Calculations on rhombohedral GdYP₂ (space group R3̄m) (-1.2% biaxial strain in the (0001) plane) with PBEsol yield a volume of 22.0 Å³/atom.

With LDA, we obtain for rhombohedral Ba₂CoB₂O₆ (space group R3̄m) (+3.6% biaxial strain in the (0001) plane) a spin polarisation near the Fermi level of -99.96 % and a largest spin moment on one atom of 2.516 μB.